r2SCAN+rVV10 run on (100)-oriented Si0.5Ge0.5 with a bare surface (tilted dimers, p(2×2) superstructure), surface Si atom (bonded to Si and Ge, and to O of the adsorbate; 0.7 Å below the adsorbate-free surface's top heavy atom) beside reacted N2O (split into N2 (with no bond to the surface) and O (on Si)), coverage 0.82 per nm² (remark: one random arrangement of the alloy; other products may be lower) finished: interatomic distance between bonded Si atoms = 2.31 angstrom, silicon–germanium bond length = 2.40 angstrom, substrate–adsorbate bond distance d(Si–O) = 1.62 angstrom